r²SCAN, of the electrons alone, at long wavelengths run on LaAgO2 in R-3m finished: RI = 2.116, optical anisotropy Δn = 0.060
r²SCAN, averaged at 300 K run on BaCa2H6 in P-62m finished: avg. m_h* = 2.06 m_e